First-principles data

formula & system & theory & remark & defect level (-1/-2) above E_V of silicon [eV] \\
\hline
missing Si atom close to the SiO2/Si(111) heterointerface & 1.5 Å into the Si from interface 2, at a site bonded to 4 Si & TASK & one site in one model; one charge is only metastable; a nearby site is lower; a lower state of another sort isn't counted; includes a wider rearrangement of the stack; the carrier is trapped on other atoms nearby; the same calculation in HSE06 missed its lab check & 1.63 \\